HfPd (P4/nmm, tetragonal), under biaxial strain of +3% in the (110) plane
functional: LDA
density of states within about 0.2 eV of the Fermi energy: 0.947 states/eV per atom
average electron speed at the Fermi level: 2.292 10⁵ m/s

Y2W (I4/mmm), at 2 GPa
functional: SevenNet-0 (machine-learned potential)
volume per atom: 26.4 Å^3/atom